DFT results

Within PBE, GaAlIn2PAs3 (R3m) is found to have a unit-cell edge length a of 4.168 Å, a cell parameter along the c axis of 41.09 Å, a crystallographic density D_x of 4.690 g/cm³ and a mean nearest-neighbor separation of 2.517 Å.
Within PBE, HfZrTiN3 (Imm2) (-2% biaxial strain in the (001) plane) is found to have a unit-cell edge length a of 3.103 Å, a length of lattice vector b of 4.390 Å, a cell parameter along the c axis of 9.643 Å, a crystallographic density D_x of 9.091 g/cm³, a mean nearest-neighbor separation of 2.191 Å and a d_min(Zr–first shell) of 2.195 Å.
Bi2AuAgBa2 (P-6m2) (-2% uniaxial strain along [0001]) was studied in LDA, where its unit-cell edge length a equals 4.868 Å, its crystallographic density D_x equals 9.123 g/cm³, its mean nearest-neighbor separation equals 3.063 Å, its d_min(Ag–first shell) equals 2.811 Å, its longest Ag bond length in the first coordination shell equals 2.811 Å and its average transverse strain equals 0.328 %.
CoMn2Nb3Si3 (Amm2) was studied in PBE, where its unit-cell edge length a equals 3.600 Å, its length of lattice vector b equals 11.01 Å and its cell parameter along the c axis equals 6.298 Å.